Computed values

In4Pd in Ccce by DFT (PBE) => density of states within about 0.2 eV of the Fermi level 0.511 states/eV per atom
IrNiSi4 in R-3m by DFT (LDA) => density of states within about 0.2 eV of the Fermi level 0.230 states/eV per atom